r²SCAN predicts that SrCu₂SbAs (P4/nmm) has a formation energy of -0.6 eV per atom. r²SCAN predicts that Co2AuGe4 (R-3m) has a volume-normalized absorption cross section of a small nanosphere in water (400–700 nm) of 14 μm²/μm³ and a volume-normalized absorption cross section of a small nanosphere in water (700–1350 nm) of 5.5 μm²/μm³.